First-principles data

GGA-PBEsol gives Cd3Mg3S5Se (No. 156) a density of 3.710 g/cm³, a mean distance to the nearest neighbour of 2.479 Å, a lattice constant a of 4.100 Å, a lattice constant c of 19.96 Å and a mean distance from the Mg site to its 4 nearest neighbours of 2.482 Å. GGA-PBEsol predicts that lanthanum indate (No. 74) has a density of 7.150 g/cm³, a mean distance to the nearest neighbour of 2.187 Å, a lattice constant a of 5.795 Å, a lattice constant b of 8.349 Å, a lattice constant c of 5.794 Å and a shortest distance from In to another atom of 2.137 Å. LDA gives BaGd (No. 221) (-2% isotropic strain within the (001) plane) a density of 6.241 g/cm³, a mean distance to the nearest neighbour of 3.711 Å, a shortest distance from Gd to its first shell of neighbours of 3.711 Å, a longest distance from Gd to its first shell of neighbours of 3.711 Å and a strain normal to the (001) plane of 5.646 %. LDA gives LuHf2NbO8 (No. 35) a density of 8.517 g/cm³, a mean distance to the nearest neighbour of 2.011 Å, a lattice constant a of 6.745 Å, a lattice constant b of 6.831 Å, a lattice constant c of 6.371 Å and a mean distance from the Lu site to its 6 nearest neighbours of 2.170 Å. GGA-PBEsol gives LiCuBr2 (No. 31) a density of 4.151 g/cm³, a mean distance to the nearest neighbour of 2.442 Å, a lattice constant a of 4.025 Å, a lattice constant b of 6.960 Å, a lattice constant c of 6.578 Å and a mean distance from the Br site to its 4 nearest neighbours of 2.465 Å. rVV10 gives zinc chloride (No. 166) a density of 3.487 g/cm³, a mean distance to the nearest neighbour of 2.498 Å, a lattice constant a of 3.602 Å, a lattice constant c of 17.32 Å and a mean distance from the Zn site to its 6 nearest neighbours of 2.498 Å. When ZnCl2 (phase not stated) is measured, the density is 2.9 g/cm³ (298 K). GGA-PBEsol gives Ge2HfZrO6 (No. 123) a density of 6.284 g/cm³, a mean distance to the nearest neighbour of 2.200 Å, a lattice constant a of 5.759 Å, a lattice constant c of 4.072 Å and a mean distance from the Ge site to its 12 nearest neighbours of 2.879 Å. GGA-PBEsol predicts that FeBiBr (No. 31) has a density of 8.623 g/cm³, a mean distance to the nearest neighbour of 2.540 Å, a lattice constant a of 3.504 Å, a lattice constant b of 6.079 Å, a lattice constant c of 6.232 Å and a mean distance from the Br site to its 3 nearest neighbours of 2.493 Å.